Calculations on B2O3-II (compare: structure) with RPBE against the same structure relaxed again yield a ΔE (RPBE) relative to the lower-lying structure in the trial report of 85 meV/atom.
With RPBE against the same structure, we obtain for Mg2BaP2 in #139 (compare: structure) a ΔE (RPBE) relative to the lower-lying structure in the trial report of 38 meV/atom.